{"formula": "tetragonal NaAgZnSiTe4", "sg": "I-4", "xc": "r2SCAN", "remark": "doubtful: the cell and its end members may not have kept one structure", "energy relative to the composition-weighted average of Na2ZnSiTe4 and Ag2ZnSiTe4 in their I-4 forms [meV per atom]": 5.632}